Computed values

amorphous InGaZnO4 (cooled at 270 K/ps), O atom (bonded to 2 In and 2 Zn; 2.56 Å from the defect) at interstitial H (charge +1; as a hydroxyl; nearest metals In at 2.6 Å, In at 2.7 Å, In at 2.8 Å, Ga at 2.8 Å and Zn at 2.9 Å)
functional: HSE06 on r2SCAN geometries
remark: such values missed their lab check; a learned potential made the glass; includes a lasting rearrangement of the glass
quadrupole coupling C_Q of ¹⁷O: 3.50 MHz